DFT results

We ran DFT (r2SCAN) on cubic AlAs [F-43m, No. 216] ([100] tensile test under a steady hydrostatic tensile preload of 2 GPa, otherwise free to deform, stress and strain zeroed after preloading) and found that its Al-As bond length (most elongated bond of this type) under a tensile strain of 0% is 2.480 Å, its Al-As bond length (most elongated bond of this type) under a tensile strain of 1% is 2.484 Å, its Al-As bond length (most elongated bond of this type) under a tensile strain of 2.5% is 2.489 Å, its Al-As bond length (most elongated bond of this type) under a tensile strain of 5% is 2.500 Å, its Al-As bond length (most elongated bond of this type) under a tensile strain of 7.5% is 2.513 Å and its Al-As bond length (most elongated bond of this type) under a tensile strain of 10% is 2.527 Å.